Calculated properties

When Al4N2PAs (No. 160) is calculated with MS1, the density of states within about 0.4 eV of the Fermi level is 0.075 states/eV per atom.
When SrHfP2(11-20) (No. 160) (t_film = 9.6 Å) is calculated with r²SCAN, the mean distance to the nearest neighbour is 2.657 Å, the distance between the film's outermost nuclei is 8.456 Å and the shortest distance between two atoms is 2.467 Å.